Computed values

bare (110) face of molybdenum, reaction Mo(cht)(CO)3 → Mo(cht)(CO)2* + CO* (Mo(cht)(CO)3 = tricarbonyl(cycloheptatriene)molybdenum) at a full inhibitor layer of bis(dimethylamino)dimethylsilane (bound by SiMe2(NMe2)2 → SiC6H17N2* + ½ H2; 2.0 per nm²), 1.54 nm² cell by rev-vdW-DF2//r²SCAN+rVV10 (remark: not checked against measurements; the inhibitors move aside, over an unknown barrier; the top may be a constrained point on the way into the layer) => transition-state energy relative to the separated reactants 0.57 eV, TS energy on the inhibited surface relative to that on the uninhibited surface, each at its best site 5.51 eV
NiAl [Pm-3m], tantalum diffusion by exchange with a vacancy, on Ni's site, paired with a vacancy of Ni by optB86b-vdW on r²SCAN geometries (remark: the same calculation in r2SCAN missed its lab check; an upper bound) => Ea for diffusion at constant cv 2.32 eV
a single Ir adatom on Ir(111) with Co in a quarter of its top layer by DFT-PBEsol (remark: not checked against measurements; the added element's arrangement is assumed) => activation energy for adatom hopping along the easiest direction 0.506 eV
amorphous oxide with a metal composition of In:Ga:Zn = 10:1:1, O atom (bonded to 3 In; 3.22 Å from the defect) at an O vacancy holding one H (charge -1; as H on metal; the missing O was bonded to 2 In and 1 Ga; nearest metals Ga at 2.0 Å, In at 2.7 Å, In at 3.0 Å, In at 3.1 Å and In at 3.4 Å) by DFT (r2SCAN) (remark: such values missed their lab check; a learned potential made the glass; it may ionize in a larger cell; metals trap two of the electrons, and in HSE06 such forms are almost never as stable as charge +1; includes a lasting rearrangement of the glass) => oxygen-17 quadrupolar coupling C_Q 3.97 MHz, EFG asymmetry parameter η 0.76